First-principles data

Mg2CdZn2Se5 [I-4m2], (100) surface, 4.1 Å film by PBEsol => ionization potential (IP) 5.83 eV
cubic GaInNb6 [Pm-3, no. 200] by PET-MAD-S 1.6 (machine-learned potential) => K0 150 GPa
tetragonal CuRhHf4 (110) surface [P4/mmm, no. 123], film 9.0 angstroms in thickness by BEEF-vdW (remark: doubtful: it includes the strain energy of another functional's geometry) => surface formation energy 1.96 J/m²
tetragonal InRhIrZr [I-4m2, no. 119], neutral missing Rh atom (VRh), vs. pure elements, 32 atoms/cell by PBEsol => defect formation energy 1.78 eV
chalcopyrite GaAgS2 (110) surface [I-42d, no. 122], film 8.0 angstroms in thickness by HSE06@PBE => theoretical bandgap 2.87 eV; vs observed: bulk GaAgS2 (chalcopyrite, I-42d): band gap 2.75 eV
tetragonal Al2Au4Mn [I4/mmm, no. 139], neutral missing Mn atom (VMn), vs. pure elements, 28 atoms/cell by HSE06 (remark: doubtful: it includes the strain energy of another functional's geometry) => defect formation energy 0.98 eV
trigonal Ga8P2As3Sb3 [P3m1, no. 156], neutral antisite Sb on the As sublattice (SbAs) (site 2 of 3), vs. pure elements, 48 atoms/cell by r²SCAN => defect formation energy 0.49 eV
monoclinic IrScO4 [P21/c, no. 14] by r²SCAN => shortest nearest-neighbor distance 1.925 Å
tetragonal AlInSc2N4 (110) surface [P4mm, no. 99], film 11.1 angstroms in thickness by r²SCAN => surface formation energy 0.99 J/m²
hexagonal Ta5BGe3 [P63/mcm, no. 193], neutral C interstitial (C_i), vs. pure elements, 36 atoms/cell by r2SCAN+rVV10+SOC (remark: doubtful: it includes the strain energy of another functional's geometry) => defect formation energy 2.59 eV
trigonal Sn3Ta2S2Se8 [P3m1, no. 156], substitutional N impurity at the S site (NS) (next to 3 Ta), 1/6 substitution by r2SCAN+D3(BJ) => a 3.671 Å, length of lattice vector c 30.79 Å, avg. dopant–NN distance (3 neighbors) 2.014 Å, relative change in mean atomic volume -0.079 %
monoclinic MgKSbBr2Cl4 [C2, no. 5] by HSE06 => Debye temperature (elastic) 148.5 K
monoclinic Sn4Se3S [Cm, no. 8] by rev-vdW-DF2 => mean atomic volume 26.3 Å^3/atom
monoclinic TaSc2B2 [C2/c, no. 15] by MS-B86bl (remark: doubtful: it includes the strain energy of another functional's geometry) => formation enthalpy -0.19 eV per atom
monoclinic W2CdZnSe8 [P2, no. 3] by HSE06 => DOS near EF (about ±0.4 eV) 0.211 states/eV per atom
hexagonal Bi2In6Ni (10-10) surface [P-62m, no. 189], film 20.6 angstroms in thickness by N12 (remark: doubtful) => DOS near EF (about ±0.2 eV) 0.457 states/eV per atom
Ni2Zn2Ge [P-3m1], (10-10) surface, 6.8 Å film by BEEF-vdW => DOS near EF (about ±0.2 eV) 0.537 states/eV per atom
hexagonal Ni2PdCo (11-20) surface [P-6m2, no. 187], film 5.1 angstroms in thickness by vdW-DF-C09 => work function 4.43 eV
monoclinic LaTeO4F [C2/m, no. 12], neutral missing O atom (VO) (site 1 of 3), vs. pure elements, 28 atoms/cell by r²SCAN => defect formation energy 0.54 eV
orthorhombic La5Si3O [Fmmm, no. 69], substitutional F impurity at the O site (FO), 1/4 substitution by PBEsol => substitution energy 0.26 eV
ScIrGa [P-62m], (10-10) surface, 12.1 Å film by PBEsol => surface formation energy 1.82 J/m²
monoclinic AlIn3N3As [Pm, no. 6] by HSE06 => DOS near EF (about ±0.4 eV) 0.063 states/eV per atom
monoclinic Pd2Pt5Mg [C2/m, no. 12], substitutional Ni impurity at the Pd site (NiPd), 1/8 substitution by PET-OMat-S (machine-learned potential) => substitution energy 0.20 eV
tetragonal SnMnLi2Se4 [I-4, no. 82], neutral missing Se atom (VSe), vs. pure elements, 32 atoms/cell by MACE-MPA-0 (machine-learned potential) => defect formation energy 1.85 eV
rhombohedral NiPtHf2Si2 [R3m, no. 160], substitutional Ag impurity at the Pt site (AgPt), 1/4 substitution by PET-OMat-S (machine-learned potential) => substitution energy 3.07 eV
tetragonal Ni4Pd [I4/m, no. 87] by EAM (force field) => lowest zone-center optical phonon frequency (negative if imaginary) 156.7 1/cm
KRhSe2 [P-3m1], (10-10) surface, 13.2 Å film by LAK => ionization potential (IP) 3.97 eV
cubic NaKRbSb (110) surface [F-43m, no. 216], film 14.4 angstroms in thickness by HSE06 => ⟨dNN⟩ 3.367 Å, film thickness (nucleus to nucleus) 16.30 Å, shortest nearest-neighbor distance 3.144 Å
orthorhombic HgCdAs4 [F222, no. 22] by r2SCAN+D4 => DOS near EF (about ±0.4 eV) 0.084 states/eV per atom
orthorhombic CaBaO2 (010) surface [Pnma, no. 62], film 7.3 angstroms in thickness by rigid-ion Morse (force field) => surface formation energy 1.10 J/m²
tetragonal Al4Cr3 (100) surface [I4/mmm, no. 139], film 7.5 angstroms in thickness by r²SCAN (remark: doubtful) => net magnetization 0.66 Bohr magnetons per atom
FeNaGe2O6 pyroxene, neutral missing Fe atom (VFe), supercell size: 40 atoms by DD-r2SCANH (remark: not the ground state) => theoretical occupied-unoccupied gap 0.536 eV, net spin magnetic moment per cell 12 μB, largest on-site spin moment 4.123 μB